Simulation summary

near-interfacial V_O in an amorphous SiO2/InGaZnO4 bilayer, both layers amorphous, z = 1.2 Å into a-InGaZnO4 (z = 0 at interface 2), bonding neighbors: 3 In; HSE06 (remark: one site in one model; this method missed its lab check); isotropic In-115 hyperfine coupling constant of the atom with the largest spin density, charge state +1 6804.7 MHz
near-interfacial V_O in an amorphous HfO2/In2O3 bilayer, both layers amorphous, z = 6.5 Å into a-In2O3 (z = 0 at interface 1), bonding neighbors: 4 In; HSE06 (remark: one site in one model; a charge may be bound only by the small cell; this method missed its lab check); isotropic In-115 hyperfine coupling constant of the atom with the largest spin density, charge state +1 958.1 MHz